Q: What does r²SCAN give for WAl6Ge in Pm-3?
A: The R at λ = 450 nm is 60 %, the R at λ = 550 nm is 57 %, the R at λ = 633 nm is 55 % and the R at λ = 650 nm is 55 %.